First-principles data

At the r2SCAN level, the Ta_Mo defect (site 4 of 4) in Mo15Co (No. 221) (1-in-30 replacement) shows a cell parameter a of 6.280 Å, a mean dopant–neighbour distance over the 8 closest atoms of 2.744 Å and a lattice volume change on a per-atom basis of 0.387 %.
At the r2SCAN level, the Pd_Ru defect (next to 3 Al, 1 Co, 7 Cu and 3 Ru) in Ru2CoCu4Al (No. 160) (1-in-8 replacement) shows a cell parameter a of 4.119 Å, a c-axis length of 20.31 Å, a mean dopant–neighbour distance over the 14 closest atoms of 2.717 Å and a lattice volume change on a per-atom basis of 0.384 %.
At the PBEsol level, paratellurite (TeO2) shows a cell parameter a of 4.812 Å, a c-axis length of 7.455 Å, a D_calc of 6.140 g cm⁻³ and an average distance from Te to its 4 nearest neighbors of 2.013 Å. In the lab, TeO2 (P41212) shows a = 4.812, c = 7.615 Å (tetragonal, powder, XRD Rietveld refinement) and a density of 6 g/cm³ (paratellurite, 293 K).
According to r2SCAN, MgCoNi2N (No. 123) has a cell parameter a of 3.811 Å and a c-axis length of 3.727 Å.
According to r2SCAN, Ca substituting for La (next to 6 La and 6 Sc) in La2Sc (R32) (1 in 16) has a cell parameter a of 6.334 Å, a c-axis length of 17.05 Å, a mean dopant–neighbour distance over the 12 closest atoms of 3.669 Å and a lattice volume change on a per-atom basis of 0.331 %.
According to PBEsol, Sr substituting for Rb in RbK2Bi (Fm-3m) (1 in 8) has a cell parameter a of 8.695 Å, a mean dopant–neighbour distance over the 8 closest atoms of 3.629 Å and a lattice volume change on a per-atom basis of 2.682 %.
At the r2SCAN level, F substituting for S (site 3 of 4) in 8H-ZnS (P63mc) (12.5% F) shows a cell parameter a of 3.805 Å, a c-axis length of 24.43 Å, a mean dopant–neighbour distance over the 4 closest atoms of 2.208 Å and a lattice volume change on a per-atom basis of -2.278 %.
According to r2SCAN, the Sb_P defect in Y4PSe2S (No. 10) (1-in-4 replacement) has a cell parameter a of 6.967 Å, a lattice parameter b of 4.034 Å, a c-axis length of 7.079 Å, a mean dopant–neighbour distance over the 6 closest atoms of 2.940 Å and a lattice volume change on a per-atom basis of 1.978 %.
According to r2SCAN, the Ge_Si defect in tetragonal U3Si (25% Ge doping) has a cell parameter a of 5.970 Å, a c-axis length of 8.557 Å, a mean dopant–neighbour distance over the 12 closest atoms of 3.021 Å and a lattice volume change on a per-atom basis of 0.748 %.
At the r2SCAN level, the Zn_Al defect (site 1 of 5) in Ti3Ru8Al5 (No. 107) (1-in-10 replacement) shows a cell parameter a of 4.259 Å, a c-axis length of 24.16 Å, a mean dopant–neighbour distance over the 8 closest atoms of 2.620 Å and a lattice volume change on a per-atom basis of -0.023 %.
At the r2SCAN level, the Li_Cu defect (next to 6 Co, 2 Cu and 4 Pt) in Co3Pt2Cu3 (No. 47) (1-in-12 replacement) shows a cell parameter a of 3.767 Å, a lattice parameter b of 3.762 Å, a c-axis length of 7.096 Å, a mean dopant–neighbour distance over the 12 closest atoms of 2.615 Å and a lattice volume change on a per-atom basis of -0.054 %.
According to r2SCAN, Pd3ZnIn2 (No. 123) has a cell parameter a of 3.186 Å, a c-axis length of 9.620 Å, a D_calc of 10.45 g cm⁻³, a nearest-neighbor distance averaged over all atoms of 2.743 Å and a minimum atomic pair distance r_min of 2.677 Å.